Calculated properties

[r2SCAN+rVV10] polar orthorhombic (Pca21) Hf0.5Zr0.5O2 with Y on 6.25% of the cation sites and P on 6.25% of the cation sites, stress-free, one quasi-random Hf14Zr14Y2P2O64 cell, single domain, axis 1 the long one and 3 along the polarization as counted from fluorite: clamped-ion elastic constant C33 = 416 GPa
[r2SCAN+rVV10] polar orthorhombic (Pca21) Hf0.5Zr0.5O2 with Li on 6.25% of the cation sites and compensating vacancies on 4.69% of the O sites, stress-free, one quasi-random Hf15Zr15Li2O61 cell, single domain, axis 1 the long one and 3 along the polarization as counted from fluorite (remark: the polar phase is strongly distorted): clamped-ion elastic constant C33 = 441 GPa
[r2SCAN+rVV10] polar orthorhombic (Pca21) ZrO2 with V on 3.12% of the cation sites and N on 1.56% of the anion sites, stress-free, one quasi-random Zr31VO63N cell, single domain, axis 1 the long one and 3 along the polarization as counted from fluorite: clamped-ion elastic constant C33 = 424 GPa